Calculated properties

rhombohedral Ca1 Hg1 Mg2 O4 in R3m, No. 160
functional: HSE06+D3(BJ)
computed bandgap: 2.39 eV